polar Pca2₁ HfO<sub>2</sub> with cation-site Ta and anion-site N fractions of 6.25% and 3.12% respectively (stress-free, one quasi-random Hf30Ta2O62N2 cell, uniform polarization reversal through the tetragonal structure) was studied in DFT (LDA) (remark: the same calculation in r2SCAN+rVV10 missed its lab check; the tetragonal structure is distorted; real films switch at far lower fields), where its ideal coercive field from the steepest point of the switching energy profile, forward equals 19.4 MV/cm and its homogeneous-switching coercive field from the path's steepest slope, backward equals 21.3 MV/cm.
the acid dissociation [Sc(HO<sub>2</sub>)(H<sub>2</sub>O)<sub>5</sub>]²⁺ ⇌ [Sc(HO<sub>2</sub>)(OH)(H<sub>2</sub>O)<sub>4</sub>]⁺ + H⁺ in water (ligand, in any protonation state: peroxide) was studied in ωB97M-V/SMD//B3LYP-D4 with no outer waters and a literature proton hydration energy (remark: this method missed its lab check; the method's mean absolute error on like measurements is 4.1 log units), where its acid dissociation constant (pKa) at 25 °C equals 3.0 and its standard Gibbs energy of reaction (Δ<sub>r</sub>G°) at 25 °C equals 16.9 kJ mol⁻¹.
Within LAK on r2SCAN geometries, an O atom (bonded to 3 In and 1 Ga; 2.98 Å from the defect) at an O vacancy holding two H (charge 0; as two H on metals; the missing O was bonded to 2 In and 2 Zn; nearest metals Zn at 1.9 Å, In at 2.2 Å, Zn at 2.5 Å, In at 2.5 Å and Zn at 3.0 Å) in amorphous indium gallium zinc oxide with an atomic ratio of In:Ga:Zn = 3:1:1 (remark: such values missed their lab check; a learned potential made the glass) is found to have a ¹⁷O QCC (C_Q) of -1.46 MHz.
Within hybrid DFT (HSE06), interstitial K in alpha-Si3N4 in P31c (remark: this charge state isn't settled) is found to have a r<sub>min</sub>(K–N), charge state q = -1 of 2.45 Å.